[GGA-PBEsol] Ca2Mg25Sc18Ru9 (Cmmm), middle pair (remark: doubtful): pair association energy (negative favors association) = -0.107 eV
[vdW-DF] Ta₂Sr₃O₇ (No. 139), bismuth on the tantalum site, 1 in every 4 substituted: DOS within ~0.4 eV of EF = 0.279 states/eV per atom
[PET-OMat-S (machine-learned potential)] PbSnSSe (Cm), (010) surface, 10.6 Å film: surface formation energy = 0.32 J/m²
[GGA-PBEsol] Mg2AuAg (Fm-3m): cell volume per atom = 17.4 Å³ per atom
[GGA-PBEsol] B₂PAs(110) (No. 122), 11.5 Å thick film: surface formation energy = 1.94 J/m²
[HISS+SOC] Bi₂PdRuHf₂(010) (No. 122), 4.5 Å thick film: theoretical minimum direct band gap = 0.719 eV
[r²SCAN] SnGaZr₄N₂ (No. 187), neutral zirconium self-interstitial, 32-atom simulation cell, with respect to the elemental phases (remark: doubtful): ΔEf = 1.60 eV
[HSE06+D3] AsP₅ (No. 8): lattice constant a = 10.77 Å, lattice parameter b = 3.323 Å, lattice constant c = 8.150 Å, theoretical density = 3.105 g cm⁻³, average nearest-neighbor distance = 2.238 Å, ∠(a, c) of the conventional cell = 122.6 degrees
[GGA-PBEsol] NiIrTiSc(110) (No. 216), 8.8 Å thick film: work function Φ = 3.87 eV
[PET-OMAD-S (machine-learned potential)] AlZn₂Cu(100) (No. 139), 3.8 Å thick film: surface formation energy = 1.21 J/m²
[MACE-MPA-0 (machine-learned potential)] NiRb₄O₄ (No. 12): cell volume per atom = 22.4 Å³ per atom
[r²SCAN] Zn₄Cu₄Hf (No. 139), gallium on the zinc site, 1 in every 12 substituted: DOS within ~0.4 eV of EF = 0.318 states/eV per atom
[optPBE-vdW] chalcopyrite copper aluminium disulphide (No. 122), tin on the copper site, 1 in every 10 substituted (remark: doubtful: the moment doesn't fit the electron count, so bands are partly filled on this k-mesh): M_tot per cell = 0.848 μB, highest spin moment of any atom = 0.180 μB
[r²SCAN] VZr₃N₄ (No. 166), titanium on the vanadium site, 1 in every 4 substituted (remark: doubtful: the cells may be in different spin or electronic states, so their differences needn't come from the stated change): energy of substitution = -2.88 eV
[SevenNet-l3i5 (machine-learned potential)] Ni4Al2Si5Ge (P1): cell volume per atom = 13.5 Å³ per atom
[GGA-PBEsol] Al₃Fe₄, film, in (001) orientation,, approximately 10 Å thick, {100} in cubic notation, with gallium replacing the outermost aluminum: work function Φ = 4.07 eV
[TASK] PbHfSr₂O₆ (No. 14) (remark: doubtful): hole effective mass (harmonic mean over directions) = 1.107 mₑ
[PET-OMAD-S (machine-learned potential)] Zn₁₀Au₄RhIr (No. 65): vt (polycrystal) = 1.876 km/s, Debye temperature derived from elastic moduli = 258.8 K
[HISS] Ga₄CuNi₃Ca₂ (No. 115): DOS within ~0.4 eV of EF = 0.384 states/eV per atom
[HLE17] CaRb₂Br₄ (No. 12) (remark: doubtful): hole effective mass (harmonic mean over directions) = 3.134 mₑ
[MACE-MPA-0+D3(BJ) (machine-learned potential)] ordered InTe₀.₁₂₅S₀.₂₅Se₀.₆₂₅ (No. 6), two-dimensional structure, layer number N = 1: ΔHf = -0.43 eV/atom
[HSE] Zn₆RhY₂(112̄0) (No. 164), 11.1 Å thick film (remark: doubtful: it includes the strain energy of another functional's geometry): surface formation energy = 1.22 J/m²
[GGA-PBEsol] Ga₂Rh₃V (No. 123), indium on the gallium site, 1 in every 8 substituted: energy of substitution = 1.03 eV
[HSEsol] TiAg, (101) film, about 14 Å thick, with Au for the outermost Ag: theoretical band gap Eg = 0.00 eV